Calculated properties

a free-standing (100) film of 6 cation layers cut from rutile (P42/mnm) GeO2, 2×2 cell, with 3 HF taken up on each face per 51 Å² cell by one-shot HSE06 on r2SCAN+rVV10 orbitals and geometries (remark: not checked against measurements; sensitive to the arrangement of H) => ionisation energy change ΔIE from the bare film (bulk band-edge reference, two-face average) -0.47 eV
Si(111), with one Cl on each top Si atom, etch step (*Si)3SiCl + H2O(g) → (*Si)2SiCl(OH) + *SiH (H2O breaking the Si-Si back bond), 1.15 nm² cell by transition-state theory on RPBE//r2SCAN+rVV10 (remark: r2SCAN+rVV10 missed its lab check on barriers) => log₁₀ of the barrier-crossing rate (s⁻¹ per free site) from the gas phase at 25 °C and 1 Torr -45.0, log₁₀ of the barrier-crossing rate (s⁻¹ per free site) from the gas phase at 250 °C and 1 Torr -24.7, log₁₀ of the barrier-crossing rate (s⁻¹ per free site) from the gas phase at 600 °C and 1 Torr -13.8
bare Cu$_{2}$O (111) substrate, Si atom (in Cl3Si; bonded to 3 Cl, and to O of the surface) of reacted SiCl4 (split into Cl3Si (on Cu and O) and Cl (on Cu)), surface concentration Γ = 0.81 nm⁻² by r2SCAN ΔSCF on r2SCAN+rVV10 geometries (remark: not checked against measurements; another termination may be more stable; the surface is metastable, as it has a lower form; includes a rearrangement of the slab; other products may be lower) => Si 2p3/2 binding-energy shift excluding final-state relaxation, relative to Si coordinated to 4 Cl in gaseous SiCl$_{4}$ 0.24 eV
a-GaZnO (Ga:Zn = 1:2), Zn atom (bonded to 5 O at 1.96 to 2.19 Å), non-defective cell, melt-quench realization 3 by r2SCAN (remark: such values missed their lab check; a learned potential made the glass) => ⁶⁷Zn quadrupolar coupling constant C_Q 12.1 MHz, EFG tensor asymmetry 0.68
amorphous In2O3, O atom (bonded to 4 In at 2.09 to 2.22 Å), defect-free, quenched sample 5 by HSE06 on r2SCAN geometries (remark: such values missed their lab check; a learned potential made the glass) => NQCC C_Q for ¹⁷O -0.97 MHz
WN (Pm-3m), Ar bound to the N vacancy by r2SCAN (remark: not checked against measurements; the lowest interstitial has a host atom off its site, which may take a high barrier to reach; in the undisturbed crystal it would dissolve less, bind to vacancies much more strongly and perhaps move faster; the small cell strains the interstitial, raising its energy) => base-10 logarithm of the number of vacancies per host atom needed to bind half of the argon atoms at 100 °C -47.7, base-10 logarithm of the number of vacancies per host atom needed to bind half of the argon atoms at 400 °C -26.1, base-10 logarithm of the number of vacancies per host atom needed to bind half of the argon atoms at 800 °C -16.2
a-InGaO (In:Ga = 3:1), O atom (of a hydroxyl; neighbours Ga at 2.05 Å (which has 6 O), In at 2.15 Å (6 O); H at 0.973 Å; 0.97 Å from the defect) at interstitial H (charge +1; as a hydroxyl; nearest metals Ga at 2.2 Å, In at 2.6 Å, In at 3.0 Å, Ga at 3.1 Å and In at 3.2 Å), broadening width 1 eV, energies corrected to reproduce the experimental peak in ZnO by r2SCAN with a full core hole (remark: not checked against measurements; a learned potential made the glass) => O K-edge XANES peak height (absolute cross section, peak 1 of 4) 1.38 Mb, σ$_{peak}$ (O K-edge, 2nd of 4 peaks) 0.80 Mb, O K-edge absorption cross section at the 3rd of 4 peaks 0.64 Mb, cross section at the 4th of 4 maxima in the O K-edge XANES 0.52 Mb
one H2O molecule on free-standing monolayer h-BN with a triangular 16-atom hole (ten B and six N) whose 12 rim atoms are replaced by O, the two faces of the relaxed defect are inequivalent, one labelled upper by HSE06-D3(BJ) on r2SCAN+rVV10 geometries (remark: r2SCAN+rVV10 missed its lab check on the few such cases measured) => upper-side physisorption energy E$_{ads}$, negative for binding -0.290 eV, energy at the in-pore minimum relative to the free gas -0.29 eV
amorphous In-Ga-Zn-O (In:Ga:Zn = 5:1:6), O atom (bonded to 3 In; 3.27 Å from the defect) at interstitial H (charge +1; as a hydroxyl; nearest metals Zn at 2.4 Å, Zn at 2.4 Å, In at 2.6 Å, Ga at 2.7 Å and In at 2.9 Å) by HSE06 on r2SCAN geometries (remark: such values missed their lab check; a learned potential made the glass) => NQCC C_Q for ¹⁷O 5.03 MHz
amorphous In-Ga-Zn-O (In:Ga:Zn = 4:1:1), O atom (bonded to 3 In and 1 Ga; 3.75 Å from the defect) at an O vacancy with one H 3.6 Å away (charge -1; as H on metal; the missing O was bonded to 2 In, 1 Ga and 1 Zn; the metals nearest to the vacant site are Zn at 1.8 Å, In at 1.8 Å, Zn at 2.5 Å, In at 2.7 Å and In at 3.5 Å) by HSE06 on r2SCAN geometries (remark: such values missed their lab check; a learned potential made the glass; it may ionize in a larger cell; metals trap two of the electrons, and in HSE06 such forms are almost never as stable as charge +1) => NQCC C_Q for ¹⁷O -3.56 MHz
diamond(100)-(2×1):H (one H on each dimer atom) with 1.0 HF/nm² adsorbed, reaction HF(g) → HF(surface, split or whole), 1.01 nm² supercell by rev-vdW-DF2//r2SCAN+rVV10 (remark: r2SCAN+rVV10 missed its lab check on metals; a rebuilt layer, which a real surface needn't reach) => mean energy change of the reaction on going from zero to this coverage 1.13 eV
migration of the S atom deeper into Cu at its (100) surface, S coverage 1.7 nm⁻², inward, lowest-energy surface site → lowest-energy site at 2.15–4.3 Å depth by RPBE + harmonic transition-state theory on rescaled rev-vdW-DF2 geometries and vibrations (remark: not checked against measurements; the saddle leads to a state with a displaced host atom) => log₁₀[k(200 °C)/s⁻¹] -30.3, log₁₀[k(300 °C)/s⁻¹] -22.8, log₁₀[k(400 °C)/s⁻¹] -17.6
Cl on O's site in amorphous In-Ga-Zn oxide (In:Ga:Zn = 2:1:2), at an O site originally bonded to Zn at 1.88 Å, Ga at 2.07 Å, In at 2.16 Å, In at 2.34 Å by HSE06 (remark: a learned potential made the glass; not checked against measurements; one site in one model; includes a lasting rearrangement of the glass) => O-vacancy filling reaction energy vs. ½Cl$_{2}$ (q$_{empty}$ = +2, q$_{filled}$ = +1, E$_{F}$ at CBM, favorable below zero) -1.13 eV
amorphous In-Ga-Zn-O (In:Ga:Zn = 1:4:1), O atom (bonded to 1 In, 1 Ga and 1 Zn; 2.77 Å from the defect) at interstitial H (charge +1; as a hydroxyl; nearest metals Ga at 2.3 Å, Zn at 2.3 Å, Ga at 2.4 Å, Ga at 2.5 Å and In at 2.8 Å) by r2SCAN (remark: not checked against measurements; a learned potential made the glass; without the cell's charged background, about 0.2 eV higher per unit of positive charge; with the core hole its sign may differ) => initial-state ΔBE(O 1s) vs. the O mean in the defect-free film -0.41 eV, initial-state O 1s core-level binding energy shift relative to the same atom in the defect-free structure 0.21 eV
HI oxidative addition at Ir(Me-amd)(CO)$_{2}$ forming IrH(Me-amd)I(CO)$_{2}$ in the gas phase, Me-amd: N,N'-dimethylacetamidinate by PW6B95-D3(BJ)//ωB97X-D3(BJ) (remark: the same calculation in ωB97M-V missed its lab check on activation energies) => enthalpy of activation at 298 K (singlet pathway, from separated reactants) -6.9 kJ/mol
C$_{2}$H$_{5}$ abstraction from adsorbed Al(C2H5)2(Cp), giving Al(C2H5)(Cp)* + C$_{2}$H$_{5}$*, on Al/Ir-terminated IrAl(110) by RPBE//rev-vdW-DF2 (remark: an adsorbate's ring lies on the surface, and has nearly left its metal) => activation energy from the adsorbed reactant 0.43 eV